Computed values

When the 11 O atoms (those within 4 Å of the defect) at an O vacancy (charge 0; the missing O was bonded to 1 In and 2 Ga; nearest metals Ga at 1.5 Å, Ga at 1.7 Å, In at 2.3 Å, In at 3.5 Å and In at 3.6 Å) in amorphous In-Ga oxide (In:Ga = 1:1) is calculated with DFT (r2SCAN) (remark: not checked against measurements; a learned potential made the glass), the average O 1s XPS binding-energy shift (initial-state approximation, referenced to the same atoms without the defect) is -0.03 eV.
When the 102 O atoms in amorphous 3:2:1 indium-gallium-zinc oxide (quenched sample no. 8, free of defects) is calculated with DFT (r2SCAN) (remark: not checked against measurements; a learned potential made the glass), the mean initial-state 1s binding energy of the 7 O atoms bound to 3 In and 1 Zn minus that of all O atoms is 0.06 eV, the initial-state ΔBE(O 1s), avg. of the 9 atoms bonded to 4 In vs. avg. of all O is -0.08 eV, the mean initial-state 1s binding energy of the 13 O atoms bound to 1 In and 2 Ga minus that of all O atoms is 0.03 eV, the average initial-state O 1s binding energy shift of the 4 atoms coordinated by 1 In, 2 Ga and 1 Zn relative to the overall O average is 0.24 eV, the average initial-state O 1s binding energy shift of the 5 atoms coordinated by 1 In, 1 Ga and 1 Zn relative to the overall O average is -0.19 eV and the average initial-state O 1s binding energy shift of the 4 atoms coordinated by 1 In, 1 Ga and 2 Zn relative to the overall O average is 0.35 eV.
When the 13 O atoms (those within 4 Å of the defect) at an O vacancy holding one H (charge -1; as H on metal; the missing O was bonded to 2 In and 1 Ga; nearest metals Ga at 1.8 Å, In at 2.0 Å, In at 2.4 Å, In at 3.4 Å and In at 3.5 Å) in amorphous ternary oxide containing indium and gallium in a mole ratio of 2 to 1 is calculated with DFT (r2SCAN) (remark: not checked against measurements; a learned potential made the glass; it may ionize in a larger cell; metals trap two of the electrons, and in HSE06 such forms are almost never as stable as charge +1; includes a lasting rearrangement of the glass; without the cell's charged background, about 0.2 eV higher per unit of positive charge), the average O 1s XPS binding-energy shift (initial-state approximation, referenced to the same atoms without the defect) is 0.12 eV.
We ran DFT (r2SCAN) on the 15 O atoms (those within 4 Å of the defect) at an O vacancy holding one H (charge -1; as H on metal; the missing O was bonded to 2 Ga and 1 Zn; nearest metals Zn at 1.7 Å, Ga at 1.7 Å, Ga at 2.1 Å, Zn at 3.4 Å and Ga at 3.5 Å) in amorphous ternary oxide containing gallium and zinc in a mole ratio of 1 to 1 (remark: not checked against measurements; a learned potential made the glass; metals trap two of the electrons; without the cell's charged background, about 0.2 eV higher per unit of positive charge) and found that its average O 1s XPS binding-energy shift (initial-state approximation, referenced to the same atoms without the defect) is -0.10 eV.
We ran DFT (r2SCAN) on the 12 O atoms (those within 4 Å of the defect) at an O vacancy (charge 0; the missing O was bonded to 2 In and 2 Ga; nearest metals Ga at 1.6 Å, In at 1.8 Å, In at 2.5 Å, Ga at 2.8 Å and Zn at 2.9 Å) in amorphous In-Ga-Zn oxide (In:Ga:Zn = 2:3:1) (remark: not checked against measurements; a learned potential made the glass) and found that its average O 1s XPS binding-energy shift (initial-state approximation, referenced to the same atoms without the defect) is 0.28 eV.
When the 11 non-hydroxyl O atoms (those within 4 Å of the defect) at interstitial H (charge +1; as a hydroxyl; nearest metals Ga at 2.3 Å, Ga at 2.5 Å, In at 2.8 Å, Ga at 2.8 Å and In at 3.3 Å) in amorphous In-Ga oxide (In:Ga = 1:5) is calculated with DFT (r2SCAN) (remark: not checked against measurements; a learned potential made the glass; includes a lasting rearrangement of the glass; without the cell's charged background, about 0.2 eV higher per unit of positive charge), the average O 1s XPS binding-energy shift (initial-state approximation, referenced to the same atoms without the defect) is 0.03 eV.